[r2SCAN+rVV10] tetragonal Ir6InAl (space group P4/mmm, #123), Au_Ir defect (next to 4 In and 8 Ir), 1 out of 24: density of states within about 0.4 eV of the Fermi level = 0.910 states/eV per atom
[SG4] tetragonal Pt5Ag4 (space group I4/mmm, #139): density of states within about 0.2 eV of the Fermi level = 0.667 states/eV per atom
[MACE-MPA-0 (machine-learned potential)] NiAs-type ScTe (space group P63/mmc), (11-20) surface, 18.2 Å film: surface energy = 0.67 J/m²
[GGA-PBEsol] trigonal Ti3FeS6 (space group P-31c, #163), Ti_i× defect, 40-atom cell, chemical potentials of the pure elements: defect formation energy = -2.45 eV
[r2SCAN meta-GGA] tetragonal SrNiSn3 (space group I4mm, #107), K_Sr defect, 1 out of 5: density of states within about 0.4 eV of the Fermi level = 0.357 states/eV per atom
[PBEsol+SOC] pyrite-type GeN2 (space group Pa-3), Re substituting for Ge, 1 in 8 (remark: doubtful: the moment doesn't fit the electron count, so bands are partly filled on this k-mesh): net spin moment of the cell = 2.252 μB, largest spin moment on one atom = 1.678 μB, largest orbital moment on one atom, in size = 0.038 μB
[r2SCAN meta-GGA] orthorhombic ScTiN (space group Pnma, #62): volume = 14.3 Å³ per atom
[GGA-PBEsol] (11-20) rhombohedral PbCdSTe surface (space group R3m, #160), 6.3 Å thin film: surface energy = 0.27 J/m²